[r2SCAN molecular dynamics] clean Si(100)-p(2×2) asymmetric-dimer surface after addition of 13.5 F/nm², one impact of a neutral 25 eV Ar atom, incident along the normal, aimed at a point 0.1 Å from the highest atom, which is F, on a line that passes 0.10 Å from F 1.0 Å above the top and 1.01 Å from Si 0.2 Å below the top, slab at 0 K, depths below the host's highest atom, negative above it (remark: one trajectory, not a mean): kinetic energy of the projectile (at 1.2 fs) = 25.01 eV, kinetic energy of the projectile (at 7.1 fs) = 24.84 eV, kinetic energy of the projectile (at 13.1 fs) = 22.79 eV, kinetic energy of the projectile (at 19.9 fs) = 10.92 eV, kinetic energy of the projectile (at 36.5 fs) = 1.60 eV, kinetic energy of the projectile (at 61.2 fs) = 0.91 eV